Simulation summary

Crystal	Symmetry	Case	Method	Remark	Result
monoclinic HfO2	P21/c	interstitial Ta, net spin 1 μB at charge -2 and 0 μB at charge -3	r2SCAN meta-GGA	one charge is never the lowest (negative U); the carrier changes its orbital on the way; one charge would lose its carrier to a band; such barriers missed their lab check, and real ones can be far lower	Eb,n (classical, CC diagram, q = -2 before capture) 0.31 eV
diamond cubic silicon	Fd-3m, No. 227	interstitial Au (Au_i), net spin 1 μB at charge 0 and 0 μB at charge -1, in a metastable form at charge -1	r2SCAN meta-GGA	one charge is never the lowest (negative U); one charge would lose its carrier to a band; such barriers missed their lab check, and real ones can be far lower	Eb,n (classical, CC diagram, q = 0 before capture) 0.01 eV; electron capture barrier from Marcus theory (initial charge state 0) 0.01 eV
wurtzite gallium(III) nitride	-	F substituting for N paired with a Ga-site vacancy (F_N–V_Ga), net spin 1 μB at charge 0 and 0 μB at charge -1	r2SCAN meta-GGA	such barriers missed their lab check, and real ones can be far lower	Eb,n (classical, CC diagram, q = 0 before capture) 0.25 eV; electron capture barrier from Marcus theory (initial charge state 0) 0.47 eV; Marcus barrier for hole capture in charge state -1 0.25 eV
β-silicon nitride	-	Se substituting for N (Se_N), on the N site with 3 Si neighbours at a mean 1.74 Å, net spin 0 μB at charge +1 and 1 μB at charge 0, in a metastable form at charge 0	r2SCAN meta-GGA	one charge is never the lowest (negative U); such barriers missed their lab check, and real ones can be far lower	classical activation energy for hole capture at charge 0, from the CC diagram 0.76 eV
4H-SiC	P63mc	interstitial Ta, net spin 1 μB at charge +4 and 0 μB at charge +3	HISS	the same atoms are lower as another defect; an unsure charge correction; such barriers missed their lab check, and real ones can be far lower	classical activation energy for hole capture at charge +3, from the CC diagram 0.00 eV; Marcus barrier for hole capture in charge state +3 0.00 eV